Formula; Symmetry; Functional; Cell volume per atom [Å³ per atom]
AlBN2; P-3m1; SevenNet-0+D3(BJ) (machine-learned potential); 11.4
magnesium indium selenide; I-42d; DFT-LDA; 25.1